Calculated properties

We ran MACE-MPA-0 (machine-learned potential) on Co3 Ni1 Ru4 [Im$\bar{3}$m] (remark: without LO-TO splitting) and found that its highest zone-center phonon frequency is 237 cm-1.
When In1 K1 Mg2 S4 [I$\bar{4}$2m] is calculated with MACE-MPA-0 (machine-learned potential), the bulk modulus is 34 GPa.
When Cu1 Hf1 In1 [P6$_{3}$/mmc] is calculated with GGA-PBEsol, the elastic constant C33 is 152.8 GPa, the elastic constant C44 is 64.94 GPa, the Drude plasma energy (mean over directions) is 4.915 eV, the Drude plasma energy (in the basal plane) is 3.534 eV, the Drude plasma energy (along c) is 6.893 eV and the resistivity times mean free path, ρλ (mean over directions) is 9.787 10⁻¹⁶ Ω m².
We ran LDA on t-zirconium oxide (uniaxial strain ε = -2% along [001]) and found that its energy relative to the unstrained cell is 5.315 meV/atom and its uniaxial stress, positive in tension is -7.430 GPa.
When Ti4Bi2Sb5As [Amm2] (-1.2% biaxial strain in the (010) plane) is calculated with r²SCAN, the calculated band gap is 0.0 eV.
We ran LDA on Al1 Mg1 Zr2 [Pmmm] and found that its volume is 19 Å³/atom.
When Co3NiAl8 [Pm-3m] is calculated with r²SCAN, the volume is 15 Å³/atom.
We ran r²SCAN on Br1 Cl1 I1 Li3 [Cc] and found that its static dielectric constant is 5.